Simulation summary

PBE+D3(BJ) run on ZrSSe (C2/m) finished: min. optical phonon freq. at Γ (imag. as negative) = 65.78 cm-1
HSE06@PBE run on GeSe (germanium selenide), 2D sheet finished: ionization energy = 4.4 eV
r2SCAN run on Ce2GaSb4As (#107) finished: cell length a = 4.430 Å, lattice constant c = 20.16 Å, mass per unit volume = 7.652 g/cm3, mean nearest-neighbour (NN) spacing = 3.129 Å, shortest As nearest-neighbour distance = 3.133 Å, longest As–X distance (X = first-shell neighbor) = 3.504 Å
PET-OMAD-S (machine-learned potential) run on HfTa4C5 (tetratantalum hafnium pentacarbide) (#166), +0.5% (0001) biaxial strain finished: elastic strain energy = 0.819 meV/atom, average of the two in-plane principal stresses (tension taken as positive) = 2.327 GPa
r2SCAN run on PtAgCuGa (Pmmm) finished: density of states within about 0.2 eV of the Fermi energy = 0.367 states/eV per atom, avg. Fermi velocity vF = 7.333 10⁵ m/s
WC run on ordered Hf0.5Ti0.5O2 (#115) finished: theoretical energy gap = 2.3 eV; vs experiment: Hf0.5Ti0.5O2 (orthorhombic, Pbcn): optical gap 3.42 eV (film, annealed, indirect allowed transition, XPS Hf:Ti 0.38:0.62, optical absorption)
PBE0@PBE run on NaO (sodium peroxide) (#189), -1.6% (11-20) biaxial strain finished: theoretical smallest direct gap = 5.105 eV
LAK run on FeNi2 (#65) (remark: doubtful: it includes the strain energy of another functional's geometry) finished: E_f = -0.1 eV/atom